According to MACE-MPA-0 (machine-learned potential), CNTa2W2 (space group P2/m) (+1.5% [100] uniaxial strain) has a volume of 13.0 Å³/atom.
According to r2SCAN meta-GGA, CSi3 (space group Cmcm) has a volume of 14.9 Å³/atom.